According to MACE-MPA-0 (machine-learned potential), MnAl12 (Im-3) (+0.75% uniaxial strain along [111]) has an energy relative to the unstrained structure of 0.324 meV per atom and a uniaxial tensile stress (negative in compression) of 0.888 GPa.

At the HSE06+D3(BJ) level, C$_7$H$_{11}$NO$_5$ (P$\bar{1}$) (ε_[010] = -1%, uniaxial) (remark: doubtful: the cell may not be fully relaxed) shows an energy relative to the unstrained structure of -0.024 meV per atom.

At the r²SCAN+D3(BJ) level, CI$_4$ (I$\bar{4}$2m) (ε_[110] = +0.8%, uniaxial) shows an energy relative to the unstrained structure of 0.059 meV per atom and a uniaxial tensile stress (negative in compression) of 0.093 GPa.

At the Stillinger-Weber (force field) level, HgZn3SSe3 (Cm) (-1.2% biaxial strain in the (001) plane) shows an energy relative to the unstrained structure of 2.105 meV per atom and a direction-averaged in-plane stress σ$_{ip}$ (positive for tension) of -1.222 GPa.

According to SevenNet-l3i5 (machine-learned potential), PbTi2SnO6 (Amm2) (-1.5% uniaxial strain along [100], other dimensions held) has an energy relative to the unstrained structure of 1.483 meV per atom and a uniaxial tensile stress (negative in compression) of -2.232 GPa.

According to SG4, As$_4$Ga$_3$In$_3$P$_2$ (P3m1) (+1.6% equibiaxial strain in (11$\bar{2}$0)) has an energy relative to the unstrained structure of 4.330 meV per atom and a direction-averaged in-plane stress σ$_{ip}$ (positive for tension) of 1.901 GPa.

At the EAM (force field) level, Al$_3$Zr$_5$ (I4/mcm) (ε_[001] = -1.5%, uniaxial) shows an energy relative to the unstrained structure of 1.742 meV per atom and a uniaxial tensile stress (negative in compression) of -1.743 GPa.

At the DFT (r2SCAN) level, Te (P3$_1$21) (+2.4% axial strain along [0001] at fixed cross-section) shows an energy relative to the unstrained structure of 3.805 meV per atom and a uniaxial tensile stress (negative in compression) of 1.421 GPa.

According to SevenNet-0 (machine-learned potential), magnetite (Fe3O4) (Fd-3m) (+4.5% shear strain between [110] and [001]) has an energy relative to the unstrained structure of -0.306 meV per atom and a stress in shear of 1.782 GPa.

At the PET-MAD-S 1.6 (machine-learned potential) level, AlIr$_6$Zr (P4/mmm) (ε_[001] = +1%, uniaxial) shows an energy relative to the unstrained structure of 1.022 meV per atom and a uniaxial tensile stress (negative in compression) of 2.272 GPa.

According to PET-OMAD-S (machine-learned potential), RbS$_2$Y (R$\bar{3}$m) (+3.6% [11$\bar{2}$0]/[0001] shear strain) has an energy relative to the unstrained structure of 2.945 meV per atom and a stress in shear of 1.015 GPa.

According to PET-OMat-S (machine-learned potential), cerium cobalt boride (CeCo3B2) (P6/mmm) (under biaxial strain of +2% in the (0001) plane) has an energy relative to the unstrained structure of 6.776 meV per atom and a direction-averaged in-plane stress σ$_{ip}$ (positive for tension) of 4.100 GPa.

At the PET-OMat-S (machine-learned potential) level, Sn4Ge3Si3 (Imm2) (-3% biaxial strain in the (001) plane) shows an energy relative to the unstrained structure of 13.56 meV per atom and a direction-averaged in-plane stress σ$_{ip}$ (positive for tension) of -2.693 GPa.

At the PET-OMat-S (machine-learned potential) level, PdSn$_3$ (Cmce) (+1% equibiaxial strain in (100)) shows an energy relative to the unstrained structure of 1.775 meV per atom and a direction-averaged in-plane stress σ$_{ip}$ (positive for tension) of 1.142 GPa.

At the DFT (PBEsol) level, Ga$_3$In$_3$P$_2$Sb$_4$ (Cm) (+1.5% equibiaxial strain in (001)) shows an energy relative to the unstrained structure of 4.107 meV per atom and a direction-averaged in-plane stress σ$_{ip}$ (positive for tension) of 1.563 GPa.

At the DFT (PBEsol) level, cubic perovskite BaO$_3$Ti (+3% [001]/[110] shear strain) shows an energy relative to the unstrained structure of 4.403 meV per atom and a stress in shear of 3.756 GPa.